We ran r2SCAN+rVV10 on wurtzite AlN ((0001) film at 0% biaxial strain) (remark: not checked against measurements) and found that its ε_⊥^S (static, E ⊥ c) is 7.74 and its κ_33 (static, fixed strain) is 9.15.
We ran r2SCAN + T-matrix and Boltzmann transport on Cd on Si's site in 4H-SiC (P63mc) (4H polytype, hexagonal (h) Si site, charge -2, no free-carrier scattering, 1e20 defects/cm³, 300 K, relaxation-time approximation) (remark: this method missed its lab check on dopants that give free carriers; the defect's scattering is probably a little low) and found that its cut-off frequency below which phonon modes account for 50% of the lattice heat conduction is 2.6 THz and its phonon MFP at 50% thermal conductivity accumulation is 980 nm.
We ran ωB97X-D3(BJ) on the gas-phase reaction MoF6 + C6H5OH → Mo(OC6H5)F5 + HF (second reactant: a molecular model of a phenolic hydroxyl; surface modeled: an oxidised carbon mask, or a resist) and found that its r_Mo–O (new bond in product 1) is 1.80 Å, its first-product Mayer bond order for the newly created Mo–O bond is 1.08, its Hirshfeld stockholder charge on the first product's molybdenum atom is 1.08 e, its d(H–F) of the new bond in the second product is 0.93 Å and its Mayer bond order (MBO) of the newly formed H–F bond in the second product is 0.97.
When the dissociation of adsorbed HCOOH into adsorbed HCOO and H on Cl-precovered Rh(111) (6.0 Cl atoms per nm²) (cell cross-section 1.01 nm^2) is calculated with harmonic transition-state theory on rev-vdW-DF2 (remark: this method missed its lab check on clean surfaces' barriers), the log10 k_fwd (s⁻¹) at 200 °C is 8.8, the log10 k_fwd (s⁻¹) at 300 °C is 9.6, the log10 k_fwd (s⁻¹) at 400 °C is 10.1 and the log10 of the reverse rate constant in s⁻¹ at 300 °C, per site at unit coverages is 7.8.
We ran HSE06 on r2SCAN geometries on an H atom (of a hydroxyl; nearest O at 0.969 and 2.47 Å; its O has Zn at 2.08 Å (which has 4 O), In at 2.22 Å (6 O), Zn at 2.26 Å (5 O)) at interstitial H (charge -1; as a hydroxyl; nearest metals Zn at 2.4 Å, Zn at 2.5 Å, In at 2.6 Å, Zn at 3.0 Å and Ga at 3.4 Å) in amorphous InGaZnO4 (remark: such values missed their lab check, which had only other elements; a learned potential made the glass; metals trap two of the electrons, and in HSE06 such forms are almost never as stable as charge +1) and found that its electric quadrupole coupling constant C_Q of the ²H nucleus is 0.298 MHz and its electric field gradient asymmetry parameter is 0.04.
We ran r2SCAN-D4//ωB97X-D3(BJ) on the gas-phase dissociative ionization e⁻ + RuCpMe(CO) → RuCp(CO)⁺ + CH3 + 2 e⁻ (remark: not checked against measurements) and found that its thermochemical threshold at 0 K is 8.98 eV.
When [MoO2F4]³⁻ dissolved in water (octahedral coordination, spin doublet) is calculated with ωB97M-V/SMD//B3LYP-D4 with 12 explicit outer waters, the combined IAO charge of all outer-sphere H2O molecules is -0.74 e.
We ran RPBE on rescaled r2SCAN geometries on a freestanding nanowire (growth direction [100], diameter 0.75 nm) of Cu (Fm-3m) (14 atoms per unit cell, T = 300 K, transport along the wire axis) (remark: not checked against measurements) and found that its conductance in the ballistic limit is 6.89 G₀, its area-normalized ballistic conductance is 1.13 ×10¹⁵ S/m², its ballistic conductance per unit area relative to bulk is 1.08 and its conductivity relative to bulk at the same constant relaxation time is 0.868.
When a Pca2_1 Hf0.5Zr0.5O2 (001) slab in vacuum (8 cation layers) (polar axis along c, alternating Hf/Zr layers, uptake of 2 H2O per 26 Å² on each face, face polarity labels taken from the as-cut slab) is calculated with PBEsol on r2SCAN+rVV10 geometries (remark: not checked against measurements; the film left that phase as it relaxed, and what it became depends on the search; sensitive to the arrangement of H), the vacuum level on the side the polarization points toward minus that on the opposite side is 0.00 eV.
When an O atom (neighbours Ga at 1.87 Å (which has 4 O), Zn at 1.88 Å (3 O), Zn at 1.91 Å (4 O); 2.86 Å from the defect) at an O vacancy (charge +2; the missing O was bonded to 2 In and 2 Zn; nearest metals In at 2.4 Å, Zn at 2.5 Å, Zn at 2.5 Å, In at 2.7 Å and Zn at 3.0 Å) in amorphous mixed oxide of indium, gallium and zinc in the atomic proportions 5:1:3 is calculated with r2SCAN (remark: not checked against measurements; a learned potential made the glass; without the cell's charged background, about 0.2 eV higher per unit of positive charge; with the core hole its sign may differ), the initial-state contribution to the O 1s binding energy shift from the average over O atoms in the defect-free film is 0.15 eV and the initial-state ΔBE(O 1s) vs. the same atom without the defect is 0.77 eV.
When an O vacancy with added 2 H near the interface of amorphous HfO2 on amorphous InGa3Zn2O8 (2.0 Å into the amorphous HfO2 from interface 1) is calculated with HSE06 (remark: one site in one model; one charge is only metastable; this method missed its lab check), the +2/0 CTL referenced to the VBM of amorphous InGa3Zn2O8 is 3.78 eV.
We ran PBEsol on HSE06 geometries on C on O's site next to F on O's site in monoclinic HfO2 (P21/c) (charge 0, spin 1/2, on the O site with 4 Hf at a mean 2.20 Å and the O site with 3 Hf at a mean 2.08 Å, about C1 symmetry, nucleus: C with 4 Hf at 2.18 to 2.24 Å, part of the defect and with the most spin) (remark: this charge is never the stable one) and found that its isotropic HFCC for ¹³C is 27.6 MHz, its anisotropic ¹³C HFC A_aniso (A∥ = A_iso + 2A_aniso) is 52.5 MHz and its spin density integrated over the atom's Voronoi cell is 0.624 electrons.
We ran HSE06 at r2SCAN's lattice on a complex of a vacancy on the N sublattice and a Mg-for-Si substitution in β-Si3N4 (q = -1, point group Cs) and found that its average distance between the defect Mg atom and 3 neighboring N atoms is 1.946 Å.
When oxygen vacancy near the interface of silicon (110) with SiO2 (2-coordinated site (all Si) in amorphous SiO2, 4.7 Å away from interface 2) is calculated with HSE06 (remark: one site in one model; this method missed its lab check), the effective U for charge state +1 is -3.09 eV.
When the gas-phase EI fragmentation RhO3 + e⁻ → [RhO2]⁺ + O + 2e⁻ is calculated with ωB97M-V//ωB97X-D3(BJ) (remark: not checked against measurements; spin-contaminated), the thermochemical threshold at 0 K is 12.81 eV.
When the gas-phase dissociative ionization e⁻ + Sn(NH2) → Sn⁺ + NH2 + 2 e⁻ is calculated with PBE0-D3(BJ)//ωB97X-D3(BJ) (remark: not checked against measurements), the thermochemical threshold at 0 K is 10.13 eV.
When a Pca2_1 HfO2 (001) slab in vacuum (6 cation layers) (P ∥ c, 1×2 supercell of area 52 Å², 2 OH⁻/H⁺ adsorbate pairs on the +/− polar faces, 2 Sc on Hf sites plus 1 V_O, dopants in the first cation layer at the + face) is calculated with one-shot HSE06 on r2SCAN+rVV10 orbitals and geometries (remark: not checked against measurements; sensitive to the arrangement of H; the k-mesh can miss a band edge), the ionisation energy of the positively polarised face is 7.40 eV, the VBM depth below the vacuum level of the negative polar face is 6.39 eV, the electron affinity χ of the positively poled surface is 2.34 eV, the depth of the conduction band minimum below the vacuum level of the negative polar face is 1.32 eV and the calculated band gap E_g (counting any surface states) is 5.07 eV.
When the etch step F2(g) → F (on a further Si) + F (on its neighbour Si and a further Si), with the surface's Si-Si parted (the first reaction of F2 near the Si-Si back bond of (*Si)2SiF2; once the site has reacted with 1 F2) on F-terminated Si(111) with one F per top-layer Si atom (1.15 nm^2 surface supercell) is calculated with r2SCAN+rVV10 (remark: an adsorbed atom starts beneath the surface), the ZPVE correction to the activation barrier from the adsorbed state is -0.03 eV, the ΔZPE of the transition state relative to the separated reactants is -0.01 eV, the zero-point correction to the adsorption energy before reaction is 0.02 eV and the ΔZPE of reaction (separated reactants → product) is 0.06 eV.
When gamma-ZrH (P42/mmc) (r2SCAN structure) is calculated with HSE06 + Boltzmann transport with a constant relaxation time (remark: the same calculation in r2SCAN missed its lab check on Hall coefficients for a constant mean free path; the mean Hall coefficient's sign depends on the scattering that is assumed; so anisotropic that a polycrystal's value can lie far from the mean), the low-field Hall coefficient R_0 for H ∥ a at T = 295 K is -0.295 ×10⁻¹⁰ m³/C, the initial slope dρ_H/dB of the ordinary Hall resistivity at 295 K for B ∥ c (negative if electron-like) is 1.82 ×10⁻¹⁰ m³/C and the ordinary Hall coefficient R_0 in the weak-field limit at 295 K, averaged over directions (negative for electron-like carriers) is 0.411 ×10⁻¹⁰ m³/C.
We ran CCSD(T)//ωB97X-D3(BJ) on the gas-phase ion-pair formation e⁻ + C2HCl3 → CCl2CH⁺ (rearranged) + Cl⁻ + e⁻ (parent molecule: trichloroethylene) (remark: not checked against measurements) and found that its thermochemical threshold at 0 K is 8.97 eV.
When SiBr2(ads) on Si-terminated WSi2(112), tetragonal phase is calculated with rev-vdW-DF2 (remark: this method missed its lab check on binding energies), the Gibbs free energy change on adsorption (harmonic) at 200 °C and 10 Pa is -0.93 eV, the Gibbs free energy change on adsorption (harmonic) at 300 °C and 10 Pa is -0.66 eV and the Gibbs free energy change on adsorption (harmonic) at 400 °C and 10 Pa is -0.39 eV.
We ran optB88-vdW//rev-vdW-DF2 on the reaction CH3CH* → CH3C* + H* on Al-terminated RuAl(100) (remark: the same calculation in rev-vdW-DF2 missed its lab check) and found that its E_TS − E_IS, with the adsorbed reactant as initial state is 1.52 eV.
When the MnP-type RhSi(011) slab with one Cl-for-Si substitution 4.2 Å from its Si-terminated surface (unit cell with b < a < c) is calculated with rev-vdW-DF2 (remark: this method missed its lab check on pure metals), the E_sub (Cl from HCl(g) − ½H2(g), Si to Si(s)) is 3.34 eV.
We ran TASK on r2SCAN geometries on β-Ga2O3 (C2/m) with 8.33% Ge occupancy of the Ga sublattice (N_Ge = 3.2×10²¹ cm⁻³) (r2SCAN cell dimensions of the dopant-free crystal, periodic neutral dopants on 4-coordinate sites with O ligands, local point group m, spin-orbit effects excluded) (remark: not checked against measurements; another form is close in energy, and other methods may prefer it; the Fermi level is uncertain) and found that its Fermi energy measured from the bottom of the conduction band is 1.737 eV.
We ran scalar-relativistic PBE0 on an isolated system of one neutral cesium atom and one neutral lanthanum atom (lowest state found, referenced to the free atoms) (remark: not checked against measurements) and found that its interatomic potential at 2.4 Å is 2.443 eV, its interatomic potential at 2.6 Å is 0.865 eV, its interatomic potential at 2.8 Å is 0.121 eV, its interatomic potential at 3 Å is -0.236 eV and its interatomic potential at 3.25 Å is -0.466 eV.
When the gas-phase dissociation Ru(C4H6)(CO)2⁺ → Ru(CO)2⁺ + 1,3-C4H6 (ligand: butadiene) is calculated with ωB97M-V//ωB97X-D3(BJ) (remark: not checked against measurements), the energy of dissociation at 0 K is 2.91 eV.
When Co/Si-terminated CoSi2(110) with adsorbed CHCCH is calculated with rev-vdW-DF2, the smallest bond length between C of the adsorbate and Si of the surface is 1.87 Å, the smallest bond length between C of the adsorbate and Co of the surface is 2.04 Å, the longest intra-adsorbate C-H bond length is 1.10 Å and the longest C-C bond length in the adsorbate is 1.37 Å.
When the reaction CH3CH(CH2)CH3* → CH3C(CH2)CH3* + H* on Al/Rh-terminated RhAl(110) is calculated with harmonic transition-state theory on rev-vdW-DF2 (remark: this method missed its lab check on barriers), the log10 k_fwd (s⁻¹) at 200 °C is 8.9, the log10 k_fwd (s⁻¹) at 300 °C is 9.6, the log10 k_fwd (s⁻¹) at 400 °C is 10.0 and the log10 of the reverse rate constant in s⁻¹ at 300 °C, per site at unit coverages is 5.2.
We ran RPBE on rescaled rev-vdW-DF2 geometries on one oxygen atom incorporated at the ruthenium lattice site 0.2 Å below the ruthenium/silicon-terminated (110) surface of RuSi with the CsCl-type structure (structural relaxation displaces oxygen from the site) (remark: the same calculation in rev-vdW-DF2 missed its lab check on pure metals) and found that its substitution energy ΔE_sub (O reservoir: H2O gas minus H2, Ru reservoir: solid Ru) is 1.25 eV and its segregation energy E_seg with respect to the same type of site at a depth of 4.2 Å (negative if this site is favoured) is -2.78 eV.
When the gas-phase reaction TeEt2 → TeHEt + C2H4 is calculated with transition-state theory on r2SCAN-D4//PBE0-D3(BJ) (remark: not checked against measurements; the program warned about an electronic state), the log10 of the HPL rate constant k∞ in s⁻¹ at 200 °C is -10.1, the log10 of the HPL rate constant k∞ in s⁻¹ at 300 °C is -5.9 and the log10 of the HPL rate constant k∞ in s⁻¹ at 400 °C is -2.9.
When the reaction Al(C2H5)(EtCp)* → Al(EtCp)* + C2H5* on Al/Co-terminated CoAl(110) is calculated with harmonic transition-state theory on r2SCAN+rVV10//rev-vdW-DF2 (remark: the same calculation in rev-vdW-DF2 missed its lab check on barriers; the program warned about an electronic state; the slab's lower magnetic state isn't used), the log10 k_fwd (s⁻¹) at 200 °C is -1.7, the log10 k_fwd (s⁻¹) at 300 °C is 0.6 and the log10 k_fwd (s⁻¹) at 400 °C is 2.2.
We ran rev-vdW-DF2 on the decomposition of surface-bound MoO2Br2 to surface-bound MoOBr2 and oxygen adatom on Mo(111) (remark: this method missed its lab check; it probably has a faster way to split) and found that its E_TS − E_IS, with the adsorbed reactant as initial state is 0.76 eV and its E_TS − E(gas-phase reactant) is -5.70 eV.